{"formula": "C on Te's site beside a vacancy of Te in the same plane in free-standing monolayer 2H-MoTe2", "xc": "HSE06", "remark": "such sites, shapes and spins missed their lab check", "d(C–Mo) to the nearest neighbour at q = -1 [Å]": 1.96, "C Bader charge, charge state -1 [e]": -1.04, "d(C–Mo) to the nearest neighbour at q = -2 [Å]": 1.92, "C Bader charge, charge state -2 [e]": -1.06}